| Crystal | Symmetry | Case | Method | Result |
|---|---|---|---|---|
| Sr2AgGe2Si | Fmmm | - | r²SCAN | plasma frequency 1.60 eV; rms Fermi velocity 4.26 ×10⁵ m/s; resistivity times mean free path 83.2 ×10⁻¹⁶ Ω m²; lowest plasma frequency 1.23 eV; highest plasma frequency 1.86 eV; resistivity times mean free path along best axis 63.5 ×10⁻¹⁶ Ω m² |
| C13H16N2O3 | P-1 | - | r²SCAN+rVV10 | bulk modulus 16 GPa |
| gold indium gallium telluride Au2InGaTe4 | I-4 | - | r²SCAN+rVV10 | wavelength (dip in reflectance) 510 nm; reflectance (dip in reflectance) 30 % |
| CoSb2F12 | P-1 | - | r²SCAN+U+rVV10 | bulk over shear modulus 1.50; longitudinal sound speed 3.43 km/s; transverse sound speed 2.04 km/s; mean sound speed 2.26 km/s; Debye temperature 287 K; minimum lattice thermal conductivity 0.76 W/(m K) |
| OsICl6 | C2/m | Os-189 Moessbauer spectrometry | r²SCAN+rVV10 | isomer shift against a source of ¹⁸⁹Ir (Os) 0.32 mm/s |
| Ge7Si9 | P1 | - | r²SCAN | energy above hull 9 meV/atom; cohesive energy 4.31 eV/atom; density 3.73 g/cm³ |
| intermetallic Er2Au | Pnma | - | r²SCAN | volume 25.1 Å³ per atom |
| C3H10Cl2N2O4 | P-1 | - | r²SCAN+rVV10 | electrons per atom (filled shells, N 2p) 3.3; band centre from the valence band top (filled shells, N 2p) -4.74 eV; electrons per atom (filled shells, Cl 3p) 3.2; band centre from the valence band top (filled shells, Cl 3p) -3.10 eV |
| cesium mercury fluoride CsHgF4 | C2/c | - | HSE | computed least direct gap 2.36 eV; computed band gap with spin-orbit coupling 2.30 eV |
| intermetallic ZrMnSn | P63/mmc | - | r²SCAN | resistivity times mean free path along worst axis 22.9 ×10⁻¹⁶ Ω m²; spin polarisation of current 12 % |
| intermetallic Ta6Mo5Ir | Immm | - | r²SCAN | volume 16.5 Å³ per atom |
| Fe4Rh3 | I4/mmm | - | r²SCAN | states at the Fermi level per eV per atom of its element (Fe 3d) 0.43; states at the Fermi level per eV per atom of its element (Rh 4d) 0.48 |
| intermetallic Sr3IrGa | Pmmn | - | r²SCAN | shear modulus 11.3 GPa; Young's modulus 29.6 GPa; Poisson ratio 0.30; density 5.51 g/cm³; hydrostatic bulk modulus 21.2 GPa; universal anisotropy index 9.5 |
| intermetallic La3Mg2Rh3 | P63/mcm | - | r²SCAN | site moments (La) 0.04 μB |
| barium cerium zirconium oxide Ba4CeZr3O12 | Im-3m | - | r²SCAN | field gradient Vzz (Ba) 3.28 ×10²¹ V/m²; field gradient's asymmetry (Ba) 0.00; quadrupole coupling size (Ba) 18.7 MHz; highest NQR line (Ba) 9.36 MHz; field gradient Vzz (Ce) 0.00 ×10²¹ V/m²; field gradient Vzz (Zr) -5.70 ×10²¹ V/m² |
| yttrium ruthenium tin silicide Y2RuSnSi | C2/m | - | r²SCAN | mean Bader basin volume (Y) 16.5 Å³; mean Bader basin volume (Ru) 23.4 Å³; mean Bader basin volume (Sn) 34.5 Å³; mean Bader basin volume (Si) 18.4 Å³ |